Calculations on AuSe2 in Pnnm (at the lattice parameters of CuSe2) with DFT-PBE yield an average DOS within approximately ±0.2 eV of the Fermi level of 0.418 states/eV per atom, an unscreened plasma energy averaged over polarisation directions of 5.071 eV and a product of resistivity and electron mean free path, averaged over directions of 13.48 10⁻¹⁶ Ω m².
With DFT-PBEsol, we obtain for AlBiFe2O6 in R3 (+1.5% axial strain along [0001] at fixed cross-section) a magnetic moment of 0.00 Bohr magnetons per atom.
Calculations on SrInBi in P63/mmc with PET-OMAD-S (machine-learned potential) yield a single-crystal elastic constant C11 of 48.66 GPa, a single-crystal elastic constant C12 of 51.02 GPa, a single-crystal elastic constant C13 of 17.18 GPa, a single-crystal elastic constant C33 of 41.81 GPa and a single-crystal elastic constant C44 of 12.54 GPa.
With DFT-PBEsol, we obtain for tetrataenite (FeNi) an average DOS within approximately ±0.2 eV of the Fermi level of 0.640 states/eV per atom, an avg. Fermi velocity vF of 4.582 10⁵ m/s, a spin polarization around the Fermi energy of -29.76 % and a maximum spin magnetic moment on a single atom of 2.529 μB. When Fe0.5Ni0.5 (alloy, Fm-3m) is measured, the ordered moment is 2.54 μB (single crystal, for Fe, 300 K, disordered, neutron scattering).